α-phase Al$_2$O$_3$(0001) surface after hydroxylation, with an areal density of bridging OH of 15.3 nm⁻², reaction O-H* + SiHCl3 → O-SiHCl2* + HCl (first ligand exchange), surface cell area 1.37 nm²; RPBE//r2SCAN+rVV10 (remark: not checked against measurements); reactant adsorption energy (negative if bound) 0.22 eV; energy of the separated products relative to the separated reactants 0.50 eV; reaction energy ΔE, separated reactants → separated products, at the most favorable site found 0.30 eV
Si(100)(2×1)-H, one H atop each dimer atom, etch step (*Si)2(*SiH)SiH + CF2(g) → (*Si)(*SiH)SiH-CF2-*Si (CF2 inserting into the Si-Si back bond), surface unit cell of 1.18 nm²; rev-vdW-DF2//r2SCAN+rVV10 (remark: not checked against measurements); reactant adsorption energy before reaction (negative means binding) -0.16 eV; product energy with respect to the separated reactants -1.67 eV
α-cristobalite SiO2(101) with 4.9 single silanols per nm², reaction O-SiMe2(NMe2)* + HCOOH → O-SiMe2(O2CH)* + HNMe2 (co-reactant's ligand exchange; following O-H* + SiMe2(NMe2)2 → O-SiMe2(NMe2)* + HNMe2; the grafted Si is bonded to one O of the surface), 1.63 nm² cell; HSE06-D3(BJ)//r2SCAN+rVV10 (remark: not checked against measurements); reactant adsorption energy (negative if bound) -0.25 eV; energy of the separated products relative to the separated reactants -0.45 eV; product-complex energy relative to the separated reactants (products adsorbed, not yet desorbed) -0.73 eV; desorption energy E$_{des}$ (gaseous product) 0.28 eV
H-covered Si(001)-2×1, reaction Si2H6(g) + H* → Si2H5* + H2(g) (exchange with a surface group; the molecule's Si atom gives one of its own H atoms to the leaving group, and takes the surface's) at a surface Ge atom next to Si, 2.36 nm² cell; RPBE//r2SCAN+rVV10 (remark: not checked against measurements); reactant adsorption energy (negative if bound) 0.39 eV; energy of the separated products relative to the separated reactants 0.05 eV; product-complex energy relative to the separated reactants (products adsorbed, not yet desorbed) 0.11 eV; desorption energy E$_{des}$ (gaseous product) -0.07 eV
β-Si$_3$N$_4$(0001) (θ_F = 6.0 nm⁻², θ_NH = 6.0 nm⁻²), ligand transfer F* + Al(CH3)3 → CH3* + AlF(CH3)2, which hands CH3 to a top Si atom (originally bonded to 3 N and 1 F), surface unit cell of 1.50 nm²; rev-vdW-DF2//r2SCAN+rVV10 (remark: not checked against measurements); reactant adsorption energy before reaction (negative means binding) -0.59 eV; ΔE (separated reactants → separated products) -0.46 eV; final-state energy before desorption, relative to the separated reactants -0.88 eV; desorption energy of the product molecule 0.41 eV
clean Ge(001)-2×1 at an in-plane strain of −1.5%, reaction SiH2Cl2(g) → SiH2Cl* + Cl* (dissociative adsorption; the two halves go to facing atoms of two dimer rows) at whichever two nearby dimer atoms give the lowest path (bare Ge and bare Ge), surface cell area 2.48 nm²; RPBE//r2SCAN+rVV10 (remark: not checked against measurements); reactant adsorption energy (negative if bound) 0.24 eV; E$_{rxn}$ (product vs. separated reactants) -0.29 eV; product energy referenced to the separated reactants, at the energetically preferred site found -0.26 eV
AlN(10$\bar{1}$0) with coadsorbed OH (one on each surface Al) and H (one on each surface N), etch step *Al + *OH + HF(g) → *Al-F + H2O(g) (HF turning OH into H2O), 0.93 nm² supercell; rev-vdW-DF2//r2SCAN+rVV10 (remark: not checked against measurements; the surface is metastable, as it has a lower form); E$_{ads}$ of the reactant (negative if bound) -0.74 eV; ΔE$_{rxn}$ with reactants and products at infinite separation -0.40 eV; reaction energy ΔE at the most favourable site found (isolated reactants to isolated products) -0.40 eV; adsorbed product complex energy with respect to the isolated reactants -0.79 eV; desorption energy E$_{des}$ of the volatile product 0.39 eV
six-coordinate site of α-AlF$_3$(01$\bar{1}$2), ligand transfer F* + GeCl4 → Cl* + GeFCl3, which hands Cl to a top Al atom (originally bonded to 6 F), surface unit cell of 1.92 nm²; rev-vdW-DF2//r2SCAN+rVV10 (remark: not checked against measurements); reactant adsorption energy before reaction (negative means binding) -0.54 eV; ΔE (separated reactants → separated products) 0.46 eV; final-state energy before desorption, relative to the separated reactants -0.66 eV; desorption energy of the product molecule 1.12 eV
otherwise H-passivated 4H-SiC(11$\bar{2}$0), reaction Al(CH3)3(g) → Al(CH3)2* + CH3* (dissociative adsorption; Al(CH3)2 goes to the C atom and CH3 to the Si atom) at two bonded surface atoms (bare Si and bare C), surface cell area 1.07 nm²; rev-vdW-DF2//r2SCAN+rVV10 (remark: not checked against measurements); reactant adsorption energy (negative if bound) -0.79 eV; E$_{rxn}$ (product vs. separated reactants) -3.07 eV